First-principles data

crystal, case, theory, shortest bond from adsorbate Cl to surface Ir [Å], shortest bond from adsorbate Si to surface Ir [Å], longest Cl-Si bond length within the adsorbate [Å], Si-H bond length within the adsorbate [Å]
SiHCl₂ on the Si-terminated IrSi(011) surface (axes b < a < c) with a precoverage of 5.1 F per nm², 1.57 nm² surface supercell, rev-vdW-DF2, 2.80, 2.33, 2.14, 1.48